Crystal & Symmetry & System & Functional & Result \\
\hline
BeP2 & #14 & at 2.5 GPa & HSE06 & maximum first-shell Be–neighbour separation r_max 2.200 Å; volumetric change -2.656 % \\
BeAs2 & #15 & at 8 GPa & HSE06 & maximum first-shell Be–neighbour separation r_max 2.190 Å; volumetric change -8.180 % \\
ZnSn2BeTe4 & #12 & -2% biaxial strain in the (001) plane & PBEsol & maximum first-shell Be–neighbour separation r_max 2.705 Å; ε⊥ (normal to the (001) plane) 1.848 % \\